DFT results

r2SCAN meta-GGA predicts that CsB9H14 in P-1, triclinic has an effective mass of electrons at an angle of 6° to the crystallographic a axis of 1.7 mₑ, an electron effective mass at 18° from [01−1] of 6.1 mₑ and an electron effective mass at 13° from [011] of 19 mₑ.

r2SCAN meta-GGA predicts that CaNiOTe in P2_1/m, monoclinic has an effective mass of electrons along the crystallographic a axis of 0.76 mₑ and an electron effective mass m_e* along the b direction of 0.91 mₑ.

r2SCAN meta-GGA predicts that delafossite AgInO2 in R-3m has an in-plane (ab) electron effective mass of 0.37 mₑ and a m_e* along c of 0.27 mₑ.

r2SCAN+U predicts that K2NaFeO3 in Cmme, orthorhombic has an effective mass of electrons along the crystallographic a axis of 0.51 mₑ, a m_e* along c of 0.67 mₑ and an electron effective mass m_e* along the b direction of 0.73 mₑ.

r2SCAN+rVV10 gives Ga2Te2ICl in Cm, monoclinic an electron effective mass m_e* along the b direction of 0.15 mₑ, an electron m* at 18° relative to the c axis of 0.53 mₑ and an effective electron mass at 18° to the a* axis of 3.3 mₑ.

r2SCAN+rVV10 predicts that HgOsCl6 in C2/c, monoclinic has an electron effective mass m_e* along the b direction of 15 mₑ, an electron effective mass at 6° from [101] of 20 mₑ and an electron effective mass at 19° from [10−1] of 47 mₑ.

r2SCAN meta-GGA gives Sr2CuWO6 in C2/m, monoclinic a m_e* along c of 2.5 mₑ and an electron effective mass m_e* along the b direction of 3.2 mₑ.

r2SCAN meta-GGA gives brannerite-type MgV2O6 an electron effective mass m_e* along the b direction of 1.8 mₑ, an effective electron mass at 6° to the a* axis of 4.9 mₑ and an electron m* at 6° relative to the c axis of 17 mₑ.

r2SCAN+rVV10 predicts that KNa2BS3 in Pmmn, orthorhombic has an effective mass of electrons along the crystallographic a axis of 0.75 mₑ, a m_e* along c of 2.5 mₑ and an electron effective mass m_e* along the b direction of 4.4 mₑ.

r2SCAN+rVV10 gives Li3LuI6 in C2, monoclinic an effective electron mass at 13° to the a* axis of 0.93 mₑ, an electron effective mass m_e* along the b direction of 1.0 mₑ and an electron m* at 13° relative to the c axis of 1.2 mₑ.

r2SCAN meta-GGA gives RbMnO4 in Pnma, orthorhombic an effective mass of electrons along the crystallographic a axis of 4.5 mₑ, an electron effective mass m_e* along the b direction of 7.0 mₑ and a m_e* along c of 9.1 mₑ.

r2SCAN+rVV10 gives CsRuS2 in C2/m, monoclinic a m_e* along c of 1.6 mₑ, an electron effective mass m_e* along the b direction of 5.3 mₑ and a conduction-band effective mass along the bc-plane normal of 18 mₑ.